With DFT (PBEsol), we obtain for m-phase (P21/c) ZrO2 containing 6.25 at.% Al on a cation basis and compensating V_O on 1.56% of the O sites, with Al successively filling adjacent cation planes parallel to (001) of the polar phase (supercell of Zr30Al2O63, σij = 0 for all components) (remark: not checked against measurements) a ΔE relative to the polar Pca2_1 phase of -42.6 meV per formula unit.
With DFT-LDA, we obtain for Ga-doped polar orthorhombic ZrO2 (Pca2₁) with Ga on 6.25% of cation sites and charge-compensating vacancies on 1.56% of O sites (film constrained in plane to the (111) net of the polar phase, biaxially strained by +1%, own lowest-energy orientation, alloy modeled by one Zr30Ga2O63 SQS) (remark: not checked against measurements) an energy referenced to the polar Pca21 film of 0.0 meV per formula unit.
Calculations on gas-phase ligand exchange between RhHCl2 and SiH4 to form RhH2Cl and SiH3Cl with transition-state theory with Eckart tunneling on PW6B95-D3(BJ)//ωB97X-D3(BJ) (remark: not checked against measurements; the pair may lose H2 instead; needs a change of spin, so may be far slower; a path in another spin may be far faster) yield a base-10 logarithm of the bimolecular rate constant in cm³ molecule⁻¹ s⁻¹ for the triplet path at 100 °C in the high-pressure limit of -22.2, a base-10 logarithm of the bimolecular rate constant in cm³ molecule⁻¹ s⁻¹ for the triplet path at 200 °C in the high-pressure limit of -20.4, a base-10 logarithm of the bimolecular rate constant in cm³ molecule⁻¹ s⁻¹ for the triplet path at 300 °C in the high-pressure limit of -19.1 and a base-10 logarithm of the bimolecular rate constant in cm³ molecule⁻¹ s⁻¹ for the triplet path at 400 °C in the high-pressure limit of -18.2.
With LC-ωPBE-D3(BJ)/SMD//B3LYP-D4, we obtain for Si-C scission of Si(OH)3-C6H5 by F⁻ in water, modelling a low-k film before or after plasma exposure (microsolvated by 3 extra waters, 1 mol/L etchant, associative route) (remark: this method missed its lab check) a G(reactant complex) − G(separated reactants) at 25 °C of 23.6 kJ/mol, a ΔG_TS1 relative to the sum of the isolated reactants (Si–F bond making, T = 25 °C) of 53.4 kJ/mol, a G(adduct intermediate) − G(separated reactants) at 25 °C of 40.3 kJ/mol, a relative Gibbs energy of TS2 at 25 °C (Si-C cleavage and 2 H transfers, separated reactants = 0) of 150.2 kJ/mol and a free energy of the product complex with respect to the isolated reactants at 25 °C of -60.4 kJ/mol.
With r2SCAN meta-GGA, we obtain for AlN in the NaCl (B1) structure containing 8.33% strontium and 8.33% silicon on the metal sites (fully relaxed Al40Sr4Si4N48 supercell, one special quasi-random structure) (remark: not checked against measurements) an a-axis lattice parameter of 4.209 Å.
Calculations on Ge on Al's site next to a vacancy of O in alpha-Al2O3 (R-3c) (net spin 1 μB at charge +2 and 0 μB at charge +1) with DD-r2SCAN (remark: one charge is never the lowest (negative U); such values missed their lab check) yield a luminescence band width at 0 K for capture of an electron by the defect with charge +2 of 0.66 eV and an emission linewidth at 0 K for hole capture by the +1 charge state of 0.68 eV.
With PBEsol ΔSCF on r2SCAN+rVV10 geometries, we obtain for a C atom (in CO; bonded to O, and to Rh of the surface) of reacted Cr(CO)6 (split into C4CrO4 (on Rh) and 2 × CO (on Rh)) on pristine rhodium (111) substrate (coverage = 1.01/nm2) (remark: its lab check passed, but had no case like this; other products may be lower) a C 1s BE (vs. EF, one-point calibration to experiment) of 286.00 eV.
Calculations on a periodically ordered alloy containing 1 C_In per 8 In lattice sites in indium phosphide (#216) (In7CP8 (R3m), uncharged cell, stretched in the [111] direction with all other strains free to relax) with r2SCAN meta-GGA (remark: the cell distorts with no load, and only one orientation of that was followed) yield an In-P bond length (most elongated bond of this type) under a tensile strain of 0% of 2.541 Å, an In-P bond length (most elongated bond of this type) under a tensile strain of 1% of 2.555 Å, an In-P bond length (most elongated bond of this type) under a tensile strain of 2.5% of 2.579 Å, an In-P bond length (most elongated bond of this type) under a tensile strain of 5% of 2.623 Å, an In-P bond length (most elongated bond of this type) under a tensile strain of 7.5% of 2.674 Å and an In-P bond length (most elongated bond of this type) under a tensile strain of 10% of 2.736 Å.
Calculations on a freestanding 1.19 nm thick membrane with (101) surface orientation, made of molybdenum disilicide (#139) (12-atomic-layer slab, both surfaces Si-terminated, unrelaxed spacing of 0.99 Å to the subsurface Mo layer, ordered N adlayer (7.4 atoms/nm²) on the top surface, T = 300 K, transport along [010]) with PBEsol on rescaled r2SCAN geometries (remark: not checked against measurements; partly reconstructed from the ideal cut) yield a Sharvin conductance per unit width with EF shifted by -0.2 eV of 7.91 G₀/nm, a Sharvin conductance per unit width with EF shifted by -0.1 eV of 6.34 G₀/nm, a Sharvin conductance per unit width with EF shifted by +0.1 eV of 5.19 G₀/nm and a Sharvin conductance per unit width with EF shifted by +0.2 eV of 4.22 G₀/nm.
With rev-vdW-DF2 on r2SCAN+rVV10 geometries, we obtain for one Kr atom in amorphous phase of La2Si2O7 (at the minimum-energy site of one simulation cell, centre 2.49 Å from the closest atom of the guest-free glass, closest contact Kr···O = 2.70 Å) (remark: not checked against measurements; a learned potential made the glass) a solution energy (relative to the free gas, negative if bound) of 1.24 eV.
Calculations on detachment of the C(CH2)CHCHCHCH ring from Ir(cyclo[C(CH2)CHCHCHCH])* on Ir(100), with both the ring and Ir remaining adsorbed with harmonic transition-state theory on r2SCAN+rVV10//rev-vdW-DF2 (remark: the same calculation in rev-vdW-DF2 missed its lab check on barriers) yield a log₁₀(k_−1/s⁻¹), reverse step, per site with θ = 1 for each reacting adsorbate, T = 300 °C of 0.6.
Calculations on the Ni interstitial in MgZnO2 (#26) (chemically ordered alloy, elemental reservoirs (Δμi = 0 for all species)) with HSE06 hybrid DFT (remark: a lower state may be missing; a hybrid suits this metal reservoir poorly; not checked against measurements) yield a formation energy for EF in the middle of the band gap of 1.32 eV, a stable charge state q at midgap EF of 2 e, a formation energy at the VBM for charge state +2 of -2.55 eV, a formation energy at the VBM for charge state +1 of 0.05 eV and a formation energy at the VBM for charge state 0 of 3.40 eV.
With HSE06 hybrid DFT, we obtain for Ca on Hf's site in 1T-HfS2 (P-3m1) a closest calcium–sulfur distance, charge state 0 of 2.60 Å, an off-center displacement of Ca (charge state 0) of 0.75 Å, a closest calcium–sulfur distance, charge state -1 of 2.71 Å, an off-center displacement of Ca (charge state -1) of 0.02 Å, a closest calcium–sulfur distance, charge state -2 of 2.70 Å and an off-center displacement of Ca (charge state -2) of 0.00 Å.
With r2SCAN ΔSCF, we obtain for an O atom (neighbours In at 2.04 Å (which has 5 O), In at 2.07 Å (5 O), In at 2.28 Å (7 O); 3.88 Å from the defect) at an O vacancy with one H 2.9 Å away (charge -1; as H on metal; the missing O was bonded to 1 In, 1 Ga and 2 Zn; the metals nearest to the vacant site are Ga at 1.7 Å, In at 1.9 Å, Zn at 2.2 Å, Zn at 2.3 Å and In at 3.6 Å) in amorphous indium gallium zinc oxide with an atomic ratio of In:Ga:Zn = 3:2:1 (remark: not checked against measurements; a learned potential made the glass; it may ionize in a larger cell; metals trap two of the electrons, and in HSE06 such forms are almost never as stable as charge +1; without the cell's charged background, about 0.2 eV higher per unit of positive charge) an O 1s binding energy relative to the average for oxygen in the defect-free film of -0.82 eV.
Calculations on a single Sn atom adsorbed on the pristine β-Si3N4(0001) surface with transition-state theory on r2SCAN+rVV10 (remark: this method missed its lab check on barriers; the surface is metastable, as it has a lower form) yield a jump rate per path along the easiest diffusion direction at 25 °C of 1.0 s⁻¹, a jump rate per path along the easiest diffusion direction at 100 °C of 310 s⁻¹, a jump rate per path along the easiest diffusion direction at 250 °C of 210000 s⁻¹ and a jump rate per path along the easiest diffusion direction at 400 °C of 7.8e+06 s⁻¹.
With optB88-vdW//rev-vdW-DF2, we obtain for the surface dissociation step CHN(CH)CH2CHN* + * → CHN(CH)CHCHN* + H* on Co/Si-terminated CoSi2(110) (remark: the same calculation in rev-vdW-DF2 missed its lab check) a reaction barrier measured from the adsorbed reactant of 0.90 eV.